formula & symmetry & functional & near-Fermi-level density of states (DOS, window half-width ≈ 0.4 eV) [states/eV per atom] & spin polarization ratio near the Fermi energy [%] & highest spin magnetic moment among all atomic sites [μ_B] \\
\hline
chromium palladium phosphide CrPd5P & P4/mmm, #123 & r2SCAN meta-GGA & 0.625 & 65.41 & 3.620 \\